First-principles data

Crystal, Space group, System, Theory, Density of states N(E) averaged over approximately EF ± 0.2 eV [states/eV per atom]
TaAsBr, R3m, "two-dimensional crystal, number of layers: 2", DFT-LDA, 0.998